Calculated properties

At the a learned potential level, amorphous Si61Al30Ti9 oxynitride with 7% N shows a specific mass of 2.492 g/cm^3, a number of atoms per unit volume of 72.280 atoms/nm³ and a mean cation co-ordination number of 4.117.

At the r²SCAN+rVV10 level, amorphous Ta₀.₉₃Ge₀.₀₇Ox (remark: a learned potential made the glass) shows a gravimetric density of 7.319 g/cm^3, an elastic modulus (E) of 98.148 GPa, a mean number of nearest neighbours around a cation of 5.589, an average nearest-neighbor bond length of 1.947 Å and an E_form of -2.944 eV/atom.

According to r²SCAN+rVV10, amorphous Si₀.₆₂Na₀.₂Li₀.₁₈O₁.₄₃ (remark: a learned potential made the glass) has a gravimetric density of 2.314 g/cm^3, an elastic modulus (E) of 56.837 GPa, a mean number of nearest neighbours around a cation of 4.123, an average nearest-neighbor bond length of 1.872 Å and an E_form of -2.809 eV/atom.

At the r²SCAN+rVV10 level, amorphous Ge15Se67Te18 (remark: a learned potential made the glass) shows a specific mass of 4.49 g/cm^3.